- DyYbMg4Cd2 [P-4m2]: PBEsol, quasi-harmonic to first order orientationally averaged linear TEC α at T = 300 K (GGA-PBEsol) 20.2 ppm/K, mode-averaged Grüneisen parameter at 300 K calculated with the PBEsol functional 1.58, α_V B_T (300 K, PBEsol) 2.77 MPa/K